Calculated properties

Si$_{3}$Ti$_{5}$ (P6$_{3}$/mcm), N at a vacancy of Si near Si on Ti's site, substituting one 4d Ti atom; PBEsol + defect scattering theory (remark: not checked against measurements; only the initial slope, as a whole at.% may add far less; probably only metastable against splitting into two defects); Δρ$_{0}$,avg/c in the dilute limit 108 μΩ cm per at.%
yttrium aluminum garnet (Al$_{5}$O$_{12}$Y$_{3}$), Br dopant on an O site; r2SCAN; nearest-neighbor Br-Al distance (charge state +1) 2.32 angstrom; Br dopant offset from the lattice site at q = +1 0.33 angstrom
monoclinic HfO$_{2}$ (P2$_{1}$/c), Ti–Zr complex (Ti$_{Hf}$–Zr$_{Hf}$), charge +1, spin 1/2, about C1 symmetry, nucleus: Hf with 7 O at 2.03 to 2.27 Å, 2.27 Å from the atom with the most spin; r²SCAN on HSE06 geometries; spin-up minus spin-down electron count in the atom's Voronoi cell -0.011 electrons
amorphous InGaZnO4 (cooled at 3 K/ps), O atom (of a hydroxyl; neighbours Ga at 1.83 Å (which has 4 O), Zn at 1.97 Å (5 O); H at 1.002 Å; 1.0 Å from the defect) at interstitial H (charge -1; as a hydroxyl; nearest metals Ga at 2.4 Å, Zn at 2.4 Å, In at 2.5 Å, In at 2.8 Å and Ga at 3.3 Å); r²SCAN ΔSCF (remark: a learned potential made the glass; it may ionize in a larger cell; metals trap two of the electrons, and in HSE06 such forms are almost never as stable as charge +1; includes a lasting rearrangement of the glass; without the cell's charged background, about 0.2 eV higher per unit of positive charge); O 1s BE shift vs. mean O BE of the defect-free film 1.36 eV
amorphous indium zinc oxide with an atomic In:Zn ratio of 1:2, O atom (bonded to 1 In and 3 Zn; 3.50 Å from the defect) at an O vacancy holding one H (charge -1; as H on metal; the missing O was bonded to 4 Zn; nearest metals Zn at 1.6 Å, Zn at 1.6 Å, Zn at 1.8 Å, Zn at 2.1 Å and Zn at 3.3 Å); LAK on r²SCAN geometries (remark: such values missed their lab check; a learned potential made the glass; it may ionize in a larger cell; metals trap two of the electrons, and in HSE06 such forms are almost never as stable as charge +1); ¹⁷O NMR quadrupolar coupling parameter C_Q 1.36 MHz
decomposition of surface-bound Si$_{3}$H$_{8}$ to surface-bound SiH$_{3}$SiH$_{2}$SiH$_{2}$ and H on Si-terminated CoSi$_{2}$(111) bearing an EtCp precoverage of 3.4 per nm², slab cell with a surface area of 1.49 nm²; harmonic transition-state theory on optB88-vdW//rev-vdW-DF2 (remark: the same calculation in rev-vdW-DF2 missed its lab check on clean surfaces' barriers; the layer has a lower arrangement that the search missed; the barrier may be too high, as the path starts above the reactants' lowest state); decadic logarithm of the forward rate coefficient in s⁻¹ at 200 °C -10.4; decadic logarithm of the forward rate coefficient in s⁻¹ at 300 °C -6.7; decadic logarithm of the forward rate coefficient in s⁻¹ at 400 °C -4.1; log10 of the reactive sticking probability at 300 °C, assuming no blocking by the layer -18.1
α-Al$_{2}$O$_{3}$, Ca–Cu complex (Ca$_{Al}$–Cu$_{i}$), charge +1, spin 1/2, about C1 symmetry, nucleus: Al with 6 O at 1.81 to 2.01 Å and 1 Cu at 2.23 Å, 2.23 Å from the atom with the most spin; PBEsol on HSE06 geometries; ²⁷Al C$_{Q}$ -2.50 MHz; spin-up minus spin-down electron count in the atom's Voronoi cell -0.003 electrons
CH$_{3}$NC(CH$_{3}$)NC/Co(0001) adsorption system; rev-vdW-DF2; minimum adsorbate–surface C–Co distance 1.90 angstrom; minimum adsorbate–surface N–Co distance 1.97 angstrom; longest intra-adsorbate C-N bond length 1.47 angstrom; d_C–C of the adsorbed species 1.50 angstrom
4H-SiC:Mg (P63mc, 1.56% of Si sites, [Mg] = 7.6×10²⁰ cm⁻³), neutral dopants periodically arranged on quasi-cubic sites (4 C neighbors, symmetry 3m), undoped lattice constants from r2SCAN, SOC omitted; LAK on r²SCAN geometries (remark: not checked against measurements; another form is close in energy, and other methods may prefer it); dopant-induced shift of the lowest split conduction-band-edge level in the minority spin channel 0.010 eV; spectral weight of the lowest level of the split conduction band edge (minority spin) 66 %; doping-induced shift of the second-lowest level of the split conduction band edge (minority spin) 0.087 eV; spectral weight of the second-lowest-energy component of the split conduction band minimum in the minority-spin channel 32 %
La_Al at the 180° domain wall parallel to (10-10) in hexagonal wurtzite AlN, IDB* boundary (zigzag), defect carrying charge 0, sheet density of one defect per 185 Å²; HSE06 on r²SCAN+rVV10 geometries (remark: not checked against measurements); defect energy offset between the two domains, magnitude 0.000 eV
β-Ga$_{2}$O$_{3}$ (C2/m), K dopant on a Ga site, charge +1, spin 3/2, on the Ga site with 4 O at a mean 1.84 Å, about C1 symmetry, nucleus: K with 6 O at 2.22 to 3.22 Å, part of the defect, 2.22 Å from the atom with the most spin; r²SCAN on HSE06 geometries (remark: a lower, rearranged state exists; the isotropic part lacks core polarization); ³⁹K isotropic hyperfine coupling constant A$_{iso}$ 8.67 MHz; anisotropic ³⁹K hyperfine constant b (A∥ = a + 2b) 2.05 MHz
cubic SrTiO$_{3}$ (Pm-3m) with F/(F+O) = 2.08% (1.0×10²¹ cm⁻³), periodic charge-neutral doping, pristine r2SCAN lattice constants, SOC not included; r2SCAN (remark: the same calculation in HSE06 missed its lab check; forms that distort the whole host were lower); height of the Fermi level above the valence band top 2.566 eV; optical effective mass of electrons m*$_{opt}$ 0.757 mₑ; ω$_{p}$ (unscreened) 1.38 eV
thermal ALD of MoSi2 on Si-terminated hexagonal MoSi2(10-11) from Mo((CH3)3CN)2(N(CH3)2)2, then SiCl4, then H2, doses: 10 Pa for 2 s then 100 Pa for 10 s then 100 Pa for 10 s, with 5 s purges; a mean-field microkinetic model on RPBE//rev-vdW-DF2 (worse than guessing on published processes) (remark: this model missed its lab check; growth from the precursor alone may be false; the model has no sink for the precursor's carbon, so any that stays limits growth; some by-products' volatility is assumed; saturation is unsure, as dense layers rebuild the surface; no growth of MoSi2; that may be false, as this functional puts deposition too far uphill); net Mo deposition per ALD cycle at 100 °C 0.00 atoms/nm²; net Si deposition per ALD cycle at 100 °C 0.00 atoms/nm²; net Mo deposition per ALD cycle at 200 °C 0.00 atoms/nm²; net Si deposition per ALD cycle at 200 °C 0.00 atoms/nm²; net Mo deposition per ALD cycle at 300 °C 0.00 atoms/nm²; net Si deposition per ALD cycle at 300 °C 0.00 atoms/nm²
oxidation of the Si-Si linkage in Si(SiH$_{3}$)F$_{2}$-SiH$_{3}$ (a molecular model of silicon) in aqueous media with H$_{2}$O$_{2}$ as the oxidant, with 1 more explicit water and 1 M etchant, oxidation over multiple steps; r²SCAN-D4/SMD//B3LYP-D4 (remark: this method missed its lab check; a structure keeps a stray imaginary mode); TS3 Gibbs energy relative to the separated reactants at 25 °C (Si-O formation, Si-Si rupture, O-O rupture, H transfer) 48.5 kJ/mol
α-cristobalite SiO2(101) with 4.9 single silanols per nm², adsorbed product of the step O-GaCl2* + H → O-GaCl* + HCl (earlier: GaCl3 monomer binds at O-H and loses Cl as HCl), coverage 0.61 per nm²; r²SCAN on r²SCAN+rVV10 geometries (remark: the product may have lower forms); adsorbate-induced vacuum level shift relative to the adsorbate-free surface 0.03 eV
Si$_{30}$B$_{8}$O$_{72}$ glass (a borosilicate with cation ratio B:Si = 4:15), one CO2 molecule, most favorable site in one cell, center to nearest glass atom 2.8 Å before insertion, shortest contact after insertion 2.84 Å for C–O, no thermal motion; r²SCAN+rVV10 (remark: the glass is a bond-switching model); harmonic vibrational frequency of the guest's 7th highest mode with the glass atoms frozen 80 cm^-1; harmonic vibrational frequency of the guest's 8th highest mode with the glass atoms frozen 80 cm^-1; harmonic vibrational frequency of the guest's 9th highest mode with the glass atoms frozen 70 cm^-1
4H-CSi (P6$_{3}$mc), S–F complex (S$_{C}$–F$_{i}$), 4H polytype, charge 0, spin 1/2, on the hexagonal site of C, about Cs symmetry, nucleus: Si with 3 C at 1.84 to 1.85 Å and 1 S at 2.16 Å, with the most spin; DD-PBE0 on HSE06 geometries (remark: probably depends on the cell's size; a mean over unlike nuclei or directions; the isotropic part lacks core polarization); isotropic part of the ²⁹Si hyperfine tensor -36.7 MHz; anisotropic ²⁹Si hyperfine constant b (A∥ = a + 2b) -19.6 MHz
oxidation of the Si-Si linkage in SiHF$_{2}$-SiH$_{3}$ (a molecular model of silicon) in aqueous media with H$_{2}$SO$_{5}$ as the oxidant, microsolvated by 3 additional waters, 1 M etchant with its components preassociated, oxidation via a stepwise route; ωB97M-V/SMD//B3LYP-D4 (remark: this method missed its lab check); electronic energy change on forming the reactant complex from the isolated reactants -26.0 kJ/mol; electronic energy change from the isolated reactants to the first TS (silicon–oxygen bond formation and hydrogen transfer) -1.2 kJ/mol; ΔE$_{el}$(separated reactants → intermediate adduct) -2.0 kJ/mol; ZPE-uncorrected electronic energy of TS2 relative to separated reactants, Si-O forming, Si-Si and O-O breaking plus H transfer 13.3 kJ/mol; relative electronic energy of the product complex (separated reactants set to zero) -586.8 kJ/mol
InP, O–O complex (O$_{P}$–O$_{P}$), charge 0, atom: O with 4 In at 2.20 to 2.70 Å, part of the defect; r2SCAN; O Bader charge q (ground state) -1.13 e
Si, Zn–Si complex (Zn$_{Si}$–Si$_{i}$), overall spin moment 1 μB when the defect charge is +1, 0 μB when it is 0; HSE06 (remark: it has rearranged away from the named sites; such values missed their lab check); emission linewidth at 0 K for electron capture by the +1 charge state 0.04 eV; free-to-bound emission linewidth at 0 K (hole capture in charge state 0) 0.04 eV
the aqueous cleavage of the Sn-O bond of Sn(OH)3-OIn(OH)2(H2O) (a cluster model of an oxide of In, Ga, Zn or Sn, such as IGZO or ITO) by F⁻, 3 further explicit waters, etchant at 1 mol/L, a path on which the metal first binds the new group; ωB97M-V/SMD//B3LYP-D4 (remark: this method missed its lab check; the metal has fewer neighbors than in many solids, so may react far more easily than its film; the metal may hold too few waters; ωB97M-V's barriers on metals are below measured ones; forms with a further bridge, which can be much lower, were left out); ΔE‡_elec(gas) contribution to ΔG‡ (25 °C) -6.5 kJ/mol; continuum solvation term of the activation Gibbs energy ΔG‡ at 25 °C 51.3 kJ/mol; ΔZPE‡ at 25 °C 5.9 kJ/mol; finite-temperature enthalpy correction to the Gibbs free energy barrier (without ZPVE) at 25 °C -5.9 kJ/mol; ΔG‡ − ΔH‡ at 25 °C (entropic term, −TΔS‡) 12.2 kJ/mol
the reaction Al(C2H5)2Cl* → Al(C2H5)2* + Cl* on Al/Cu-terminated η2-CuAl(001) (axes b < c < a); harmonic transition-state theory on optB88-vdW//rev-vdW-DF2 (remark: the same calculation in rev-vdW-DF2 missed its lab check on barriers); decadic logarithm of the forward rate coefficient in s⁻¹ at 200 °C 6.2; decadic logarithm of the forward rate coefficient in s⁻¹ at 300 °C 7.4; decadic logarithm of the forward rate coefficient in s⁻¹ at 400 °C 8.2; log10 k$_{b}$ (s⁻¹ per site, unit coverages) at 300 °C 8.3; log10 γ at 300 °C, γ = reaction probability per gas-surface collision 0.0
α-PdCl2(110), reaction Pd(PEt3)2* + 2 Cl* → Pd vacancy + PdCl2(PEt3)2(g) at a top Pd atom (originally bonded to 4 Cl), 1.55 nm² cell; HSE06-D3(BJ)//r²SCAN+rVV10 (remark: not checked against measurements); desorption energy of the volatile etch product 3.83 eV
clean iridium (111) surface, ordered monolayer of the thiol C6H6S (R-SH → RS* + ½ H2, R = phenyl), coverage 3.93 molecules nm⁻², 2 per surface cell; r²SCAN+rVV10 on rev-vdW-DF2 geometries (remark: not checked against measurements; a thicker slab probably binds a little more strongly); average reaction energy per adsorbate (uncoated surface and gas as reference, negative = favourable) -2.12 eV
aqueous cleavage of the Si-O bond of Si(OH)3-OB(OH)2 (a cluster model of borosilicate glass) by F⁻ with NH4⁺, microsolvated by 3 additional H2O, c(preassociated etchant) = 1 mol/L, associative path; LC-ωPBE-D3(BJ)/SMD//B3LYP-D4 (remark: this method missed its lab check; the change with temperature is unreliable); log10 of the pseudo-first-order Eyring rate constant per bond in s⁻¹ at 80 °C and 1 mol/L preassociated etchant 2.6
pristine Rh(111), band of the symmetric C-H stretch of CH3 bonded to In (2 modes per cell) at the reacting site after the step InMe3 → InMe2* + Me*, 1.0 nm² per periodic cell; PBEsol (remark: such values missed their lab check in r2SCAN+rVV10; the product may have lower forms); intensity-weighted average harmonic wavenumber 2951 cm^-1
AsGa, Ga–Si complex (Ga$_{As}$–Si$_{As}$), q = 0, S = 1/2, approximately C1 symmetry; DD-PBE0 on HSE06 geometries (remark: sensitive to the k-mesh); combined contribution of all arsenic atoms to the net spin magnetisation 0.46 electrons; combined contribution of all gallium atoms to the net spin magnetisation 0.54 electrons; combined contribution of all silicon atoms to the net spin magnetisation 0.01 electrons
AlN, B–Zr complex (B$_{Al}$–Zr$_{Al}$), charge +1, atom: N with 1 B at 1.68 Å, 2 Al at 1.94 to 1.95 Å and 1 Zr at 2.07 Å, 1.7 Å from the defect; PBEsol ΔSCF on r²SCAN geometries (remark: such values missed their lab check); N 1s XPS chemical shift relative to the defect-free host 0.67 eV
O-vacancy defect near the HfO$_{2}$(100) (orthorhombic)/SiO$_{2}$ (amorphous) interface, 5.7 Å deep in the a-SiO$_{2}$ layer measured from interface 1, bonded to 2 Si; HSE06 (remark: one site in one model; includes a wider rearrangement of the stack; this method missed its lab check); defect charge transition energy (+2/0) above the valence band edge of orthorhombic HfO$_{2}$ 2.45 eV; (+2/0) CTL below the CBM of orthorhombic HfO$_{2}$ 3.58 eV; thermodynamic transition level ε(+2/0) relative to the valence band maximum of amorphous SiO$_{2}$ 2.92 eV; energy from the +2/0 transition level up to the amorphous SiO$_{2}$ CBM 4.55 eV
amorphous In-Ga-Zn-O (In:Ga:Zn = 1:2:1), O atom (bonded to 1 In, 1 Ga and 1 Zn at 1.83 to 2.16 Å), pristine, quenched model 5; HSE06 on r²SCAN geometries (remark: such values missed their lab check; a learned potential made the glass); ¹⁷O NMR quadrupolar coupling parameter C_Q 6.59 MHz
aqueous conversion of [Zr(C6H10NO4)(OH)(H2O)2] (capped octahedral, singlet, ligand bound by 2 alcohol O, 1 amine N and 1 carboxyl O) to [Zr(C6H11NO4)(OH)2] (octahedral, singlet, ligand bound by 1 alcohol O, 1 alcohol OH, 1 amine N and 1 carboxyl O, protonated at coordinated alcohol O), balanced by liquid water; ligand, in any protonation state: bicinate; ωB97M-V/SMD//B3LYP-D4 with no outer waters (remark: not checked against measurements); change in standard Gibbs free energy at 25 °C -4.4 kJ/mol
Ru(chd)(CO)$_{2}$(ads) → Ru(CO)$_{2}$(ads) + chd(ads) on Ru(0001), chd: 1,3-cyclohexadiene; harmonic transition-state theory on r²SCAN+rVV10//rev-vdW-DF2 (remark: the same calculation in rev-vdW-DF2 missed its lab check on barriers; a ligand is bound by another atom than usual; DFT didn't follow the whole path; the saddle is mainly another motion than the bond's breaking); log10 k$_{b}$ (s⁻¹ per site, unit coverages) at 300 °C -1.3